Calculated properties

hexagonal Al5W (space group P6_322), point defect Au_Al (site 1 of 3), 1 in every 30 substituted / DFT (r2SCAN) / DOS within ~0.4 eV of E_F 0.265 states/eV per atom
tetragonal AuZnZr2 (space group P4/mmm) / hybrid DFT (HSE06) (remark: doubtful: it includes the strain energy of another functional's geometry) / E_form -0.35 eV/atom
L12 MnNi3, point defect Ge_Ni, 1 in every 24 substituted / DFT (LDA) (remark: doubtful) / net μ_spin per cell 34.41 μ_B
double perovskite Ba2CaO6Te(110) slab, 8.9 Å thick layer / hybrid DFT (HSE06) / electron affinity 2.68 eV
tetragonal AgAuIn(001) slab (space group P4/nmm), 8.7 Å thick layer / DFT (r2SCAN) / specific surface energy 0.85 J m-2
tetragonal Ga2Ti(001) slab (space group I4_1/amd), 6.0 Å thick layer / HSEsol / WF 4.19 eV
rhombohedral Cd4STe3 (space group R3m), neutral point defect Va_Cd (site 3 of 4), cell size N_atoms = 32 / DFT (r2SCAN) / calculated largest spacing between adjacent energy levels near the Fermi level 1.258 eV / calculated energy gap between occupied and unoccupied states 0.000 eV
rhombohedral Co2Ni3Pd2(11-20) slab (space group R3m), 5.1 Å thick layer / DFT-PBEsol / calculated energy band gap 0.00 eV
monoclinic N2STe2Y4(110) slab (space group C2/m), 11.1 Å thick layer / hybrid DFT (HSE06) / VBM depth below vacuum 5.28 eV
trigonal MgMnO6Te (space group P312), neutral point defect Va_O, 27-atom supercell, elemental reference states / DFT (r2SCAN) (remark: not the ground state) / formation energy 3.10 eV
tetragonal CaGaPt2Si(100) slab (space group P4/nmm), 8.3 Å thick layer / DFT (r2SCAN) / nearest-neighbor distance averaged over all atoms 2.550 Å / extent of the slab's atomic coordinates along the surface normal 6.494 Å / separation of the closest pair of atoms 2.347 Å
monoclinic Au2Br4K5Rb (space group C2) / DFT (r2SCAN) / compression modulus 15 GPa
Zn2CdBeS2Te2 (space group Pm) / DFT-PBEsol / cell volume per atom 23.4 Å³/atom
orthorhombic Br3Cs2CuFr2 (space group Cmmm) / DFT (r2SCAN) / Debye temperature from elastic constants 96.38 K
CsCdAs (space group P4/nmm), (100) surface, 9.2 Å film / r2SCAN+rVV10 / specific surface energy 0.49 J m-2
trigonal C4Mo2TaW (space group P3m1) / vdW-DF3-opt2 (remark: doubtful: it includes the strain energy of another functional's geometry) / E_form -0.25 eV/atom